{"compound": "In2GaAlN4", "space_group": "Amm2", "system": "+1% [100] uniaxial strain", "method": "r2SCAN meta-GGA", "onset of strong absorption (10 per μm) [eV]": 2.801, "reflectance at 589 nm [%]": 19.47, "refractive index at 589 nm": 2.539, "extinction coefficient at 589 nm": 0.295, "refractive index at 193 nm": 2.379, "extinction coefficient at 193 nm": 1.217}
{"compound": "Pb2SnHf3O9", "space_group": "Cmmm", "system": "on the lattice of Pb2SnTi3O9", "method": "r2SCAN meta-GGA", "onset of strong absorption (10 per μm) [eV]": 3.628, "reflectance at 589 nm [%]": 20.55, "refractive index at 589 nm": 2.658, "extinction coefficient at 589 nm": 0.000, "refractive index at 193 nm": 2.542, "extinction coefficient at 193 nm": 1.446}
{"compound": "KAs4N3O6", "space_group": "P6/mmm", "method": "HSE06+D3(BJ)", "onset of strong absorption (10 per μm) [eV]": 4.979, "reflectance at 589 nm [%]": 10.05, "refractive index at 589 nm": 1.928, "extinction coefficient at 589 nm": 0.000, "refractive index at 193 nm": 2.349, "extinction coefficient at 193 nm": 0.999}
{"compound": "TlAlPo2", "space_group": "I4/mcm", "system": "+4.5% (001) biaxial strain, out-of-plane dimension fixed", "method": "r2SCAN meta-GGA", "onset of strong absorption (10 per μm) [eV]": 1.733, "reflectance at 589 nm [%]": 36.61, "refractive index at 589 nm": 3.925, "extinction coefficient at 589 nm": 0.715, "refractive index at 193 nm": 1.174, "extinction coefficient at 193 nm": 2.143}